{"formula": "hydroxylated α-cristobalite SiO₂(101) (4.9 OH/nm², single silanols)", "case": "etch step (*O)3Si(CF3) + HF(g) + H2O(g) → (*O)2SiF(CF3) + *OH + H2O(g) (HF breaking the Si-O back bond, with H2O as the proton's relay), in-plane cell area of 1.63 nm²", "xc": "HSE06-D3(BJ)//r²SCAN+rVV10 with a ωB97M-V cluster correction", "remark": "not checked against measurements", "co-adsorption energy of both molecules before reaction (negative if bound) [eV]": -1.25, "reaction energy (from the separated reactants to the separated products) [eV]": 0.96}
{"formula": "mono-H-terminated Si(100)-(2×1) (one H bonded to each dimer atom)", "case": "etch step (*Si)2(*SiH)SiH + H2O(g) + H2O(g) → (*Si)(*SiH)SiH(OH) + *SiH + H2O(g) (H2O breaking the Si-Si back bond, with a second H2O as the proton's relay), cell area 1.18 nm²", "xc": "RPBE//r²SCAN+rVV10", "remark": "not checked against measurements", "co-adsorption energy of both molecules before reaction (negative if bound) [eV]": 0.13, "reaction energy (from the separated reactants to the separated products) [eV]": 0.40, "reaction energy (from the separated reactants to the adsorbed products, before desorption) [eV]": 0.46, "desorption energy of the gaseous product [eV]": -0.06}
{"formula": "β-phase Si₃N₄ (0001) surface functionalized with NH₂ at 6.0 groups/nm² and NH at 6.0 groups/nm²", "case": "etch step (*N)2(*NH)ZrF + HF(g) + H2O(g) → (*N)2ZrF2···*NH2 + H2O(g) (HF adding across the Zr-N back bond (to *NH), with H2O as the proton's relay; Zr in place of the reacting Si atom; the site also has a dative bond to *NH), in-plane cell area of 1.50 nm²", "xc": "rev-vdW-DF2//r²SCAN+rVV10", "remark": "not checked against measurements", "co-adsorption energy of both molecules before reaction (negative if bound) [eV]": -1.19, "reaction energy (from the separated reactants to the separated products) [eV]": -1.57, "reaction energy (from the separated reactants to the adsorbed products, before desorption) [eV]": -1.84, "desorption energy of the gaseous product [eV]": 0.27}